Computed values

Q: What does r²SCAN with HSE06 band edges give for an O-site vacancy (v_O) in Sr₂V₂O₇ in C2/m (site 2c at 0 0 0.5, in the growth that favours it most) (remark: further charges may be stable)?
A: The E_form at the VBM (q = +2) is -3.98 eV and the E_form at the VBM (q = 0) is 3.87 eV.

Task: estimate the r²SCAN with HSE06 band edges result for Al on Be's site in Be2SnGeP4 in I-4 (site 2c at 0 0.5 0.25, in the growth that favours it most) (remark: further charges may be stable).
Answer: E_form at the VBM (q = +1) -0.52 eV and E_form at the VBM (q = 0) 1.07 eV